Computed values

Q: What does r2SCAN+rVV10 give for Co3 Mn5 Si2 (I4₁md)?
A: The net moment is 0.0 μB/atom.

Task: estimate the r²SCAN result for Cu2PdBr6 (P-3).
Answer: net moment 0.0 μB/atom

Task: estimate the r2SCAN+rVV10 result for Ag4 Ba1 Se2 Te1 (P4/mmm).
Answer: net moment 0.0 μB/atom

Task: estimate the HSEsol result for Ga1 Mg1 Na1 P2 (P3m1).
Answer: net moment 0.0 μB/atom